DFT results

Task: estimate the HSE06 on r²SCAN geometries result for an In atom (bonded to 6 O; 1.90 Å from the defect) at an O vacancy (charge +2; the missing O was bonded to 3 In; nearest metals In at 1.9 Å, In at 2.3 Å, In at 2.3 Å, Ga at 3.0 Å and Ga at 3.5 Å) in InGaZnO₄ quenched into the amorphous state at 3 K ps⁻¹ (remark: such values missed their lab check, which had only other elements; a learned potential made the glass).
Answer: C_Q (e²qQ/h) of ¹¹⁵In 167 MHz